Compound & Symmetry & Method & Bulk modulus [GPa] \\
\hline
titanium zinc antimonide TiZn$_{2}$Sb & P4/mmm & PET-OMAD-S (machine-learned potential) & 98 \\
silver zinc aluminum selenide AgZn$_{2}$AlSe$_{4}$ & I$\bar{4}$2m & PET-OMAD-S (machine-learned potential) & 61 \\